First-principles data

Q: What does HSE06 hybrid DFT give for tetragonal Mg6IrZn (space group #139)?
A: The elastic constant C33 is 61.86 GPa, the elastic constant C44 is 62.03 GPa and the Poisson's ratio (Hill average) is 0.265.

Q: What does r2SCAN meta-GGA give for tetragonal Co3ZnGa2 (space group #123)?
A: The elastic constant C33 is 286.3 GPa, the elastic constant C44 is 134.3 GPa, the Poisson's ratio (Hill average) is 0.276, the longitudinal speed of sound in a polycrystal is 6.012 km/s, the transverse speed of sound in a polycrystal is 3.342 km/s and the elastic Debye temperature is 491.7 K.

Q: What does r2SCAN meta-GGA give for CsK2InBr4 (space group I4/mmm)?
A: The elastic constant C33 is 37.27 GPa, the elastic constant C44 is 3.42 GPa, the Poisson's ratio (Hill average) is 0.314, the longitudinal speed of sound in a polycrystal is 2.673 km/s, the transverse speed of sound in a polycrystal is 1.392 km/s and the elastic Debye temperature is 135.7 K.

Q: What does DFT (PBEsol) give for tetragonal IrPt8 (space group #139)?
A: The elastic constant C33 is 383.4 GPa, the elastic constant C44 is 96.63 GPa, the Poisson's ratio (Hill average) is 0.375, the longitudinal speed of sound in a polycrystal is 4.332 km/s, the transverse speed of sound in a polycrystal is 1.938 km/s and the elastic Debye temperature is 264.3 K.

Q: What does DFT (PBEsol) give for trigonal Ru7Rh2Pt5 (space group #156)?
A: The elastic constant C33 is 483.9 GPa, the elastic constant C44 is 60.14 GPa and the Poisson's ratio (Hill average) is 0.348.

Task: estimate the DFT (PBEsol) result for TaNb7 (space group I4/mmm).
Answer: elastic constant C33 271.1 GPa, elastic constant C44 27.11 GPa, Poisson's ratio (Hill average) 0.405, longitudinal speed of sound in a polycrystal 4.901 km/s, transverse speed of sound in a polycrystal 1.954 km/s and elastic Debye temperature 253.7 K

Q: What does DFT (PBEsol) give for Pd5Au2Te (space group I4/mmm)?
A: The elastic constant C33 is 193.5 GPa, the elastic constant C44 is 59.83 GPa, the Poisson's ratio (Hill average) is 0.412, the longitudinal speed of sound in a polycrystal is 4.014 km/s, the transverse speed of sound in a polycrystal is 1.549 km/s and the elastic Debye temperature is 207.9 K.

Task: estimate the HSE06 hybrid DFT result for hexagonal Pd3Cd (space group #194).
Answer: elastic constant C33 237.8 GPa, elastic constant C44 35.34 GPa, Poisson's ratio (Hill average) 0.396, longitudinal speed of sound in a polycrystal 4.020 km/s, transverse speed of sound in a polycrystal 1.669 km/s and elastic Debye temperature 222.9 K

Task: estimate the DFT (PBEsol) result for tetragonal La2Ni2O5 (space group #84).
Answer: elastic constant C33 302.4 GPa, elastic constant C44 52.02 GPa, Poisson's ratio (Hill average) 0.314, longitudinal speed of sound in a polycrystal 5.800 km/s, transverse speed of sound in a polycrystal 3.018 km/s and elastic Debye temperature 429.7 K

Q: What does DFT (PBEsol) give for MgLaZnIn2 (space group I-4m2)?
A: The elastic constant C33 is 95.97 GPa, the elastic constant C44 is 38.32 GPa, the Poisson's ratio (Hill average) is 0.271, the longitudinal speed of sound in a polycrystal is 4.004 km/s, the transverse speed of sound in a polycrystal is 2.245 km/s and the elastic Debye temperature is 257.9 K.

Q: What does DFT (PBEsol) give for trigonal ScZr2N3 (space group #164)?
A: The elastic constant C33 is 446.0 GPa, the elastic constant C44 is 185.0 GPa, the Poisson's ratio (Hill average) is 0.223, the longitudinal speed of sound in a polycrystal is 8.583 km/s, the transverse speed of sound in a polycrystal is 5.124 km/s and the elastic Debye temperature is 746.5 K.

Q: What does DFT (PBEsol) give for tetragonal ordered Hf0.6Zr0.4C (space group #139)?
A: The elastic constant C33 is 522.6 GPa, the elastic constant C44 is 166.7 GPa, the Poisson's ratio (Hill average) is 0.201, the longitudinal speed of sound in a polycrystal is 6.842 km/s, the transverse speed of sound in a polycrystal is 4.185 km/s and the elastic Debye temperature is 594.0 K.

Task: estimate the DFT (PBEsol) result for Ca2Ir4InGe3 (space group P-4m2).
Answer: elastic constant C33 209.1 GPa, elastic constant C44 35.35 GPa and Poisson's ratio (Hill average) 0.369

Q: What does SOGGA give for tetragonal Cs2NiCl5 (space group #107)?
A: The elastic constant C33 is 18.71 GPa, the elastic constant C44 is 7.66 GPa, the largest spin moment on one atom is 0.638 μB, the Poisson's ratio (Hill average) is 0.274, the longitudinal speed of sound in a polycrystal is 2.414 km/s and the transverse speed of sound in a polycrystal is 1.348 km/s.

Q: What does DFT (PBEsol) give for trigonal ordered Cd0.5Hg0.5S0.5Se0.5 (space group #156)?
A: The elastic constant C33 is 87.85 GPa, the elastic constant C44 is 12.79 GPa and the Poisson's ratio (Hill average) is 0.375.

Task: estimate the DFT (PBEsol) result for tetragonal Pt3AuZn4 (space group #123).
Answer: elastic constant C33 208.6 GPa, elastic constant C44 67.90 GPa, Poisson's ratio (Hill average) 0.359, longitudinal speed of sound in a polycrystal 4.125 km/s, transverse speed of sound in a polycrystal 1.933 km/s and elastic Debye temperature 266.9 K

Task: estimate the DFT (PBEsol) result for Ta3Cu2 (space group I4/mmm).
Answer: elastic constant C33 304.1 GPa, elastic constant C44 81.65 GPa and Poisson's ratio (Hill average) 0.337

Q: What does DFT (PBEsol) give for Ti2Ru4PtAl3 (space group R3m)?
A: The elastic constant C33 is 379.5 GPa, the elastic constant C44 is 117.6 GPa, the Poisson's ratio (Hill average) is 0.278, the longitudinal speed of sound in a polycrystal is 6.412 km/s, the transverse speed of sound in a polycrystal is 3.556 km/s and the elastic Debye temperature is 493.0 K.

Q: What does DFT (PBEsol) give for tetragonal PtPd3Au2 (space group #123)?
A: The elastic constant C33 is 235.4 GPa, the elastic constant C44 is 79.64 GPa, the Poisson's ratio (Hill average) is 0.394, the longitudinal speed of sound in a polycrystal is 4.060 km/s, the transverse speed of sound in a polycrystal is 1.696 km/s and the elastic Debye temperature is 229.6 K.

Q: What does DFT (PBEsol) give for tetragonal Sr2Pd4P3 (space group #119)?
A: The elastic constant C33 is 196.9 GPa, the elastic constant C44 is 42.13 GPa, the Poisson's ratio (Hill average) is 0.328, the longitudinal speed of sound in a polycrystal is 4.952 km/s, the transverse speed of sound in a polycrystal is 2.507 km/s and the elastic Debye temperature is 316.4 K.

Task: estimate the DFT (PBEsol) result for hexagonal Y3CBi (space group #194).
Answer: elastic constant C33 109.1 GPa, elastic constant C44 6.86 GPa and Poisson's ratio (Hill average) 0.325

Q: What does DFT (PBEsol) give for BaLaPd2Sb2 (space group P-3m1)?
A: The elastic constant C33 is 83.04 GPa, the elastic constant C44 is 28.80 GPa, the Poisson's ratio (Hill average) is 0.339, the longitudinal speed of sound in a polycrystal is 3.711 km/s, the transverse speed of sound in a polycrystal is 1.831 km/s and the elastic Debye temperature is 204.3 K.

Q: What does HSE06 hybrid DFT give for trigonal HfZrO (space group #156)?
A: The elastic constant C33 is 320.1 GPa, the elastic constant C44 is 119.8 GPa, the Poisson's ratio (Hill average) is 0.241, the longitudinal speed of sound in a polycrystal is 5.754 km/s, the transverse speed of sound in a polycrystal is 3.362 km/s and the elastic Debye temperature is 444.2 K.

Q: What does DFT (PBEsol) give for tetragonal Ca4Ir (space group #141)?
A: The elastic constant C33 is 39.47 GPa, the elastic constant C44 is 18.77 GPa, the Poisson's ratio (Hill average) is 0.248, the longitudinal speed of sound in a polycrystal is 3.872 km/s, the transverse speed of sound in a polycrystal is 2.241 km/s and the elastic Debye temperature is 232.5 K.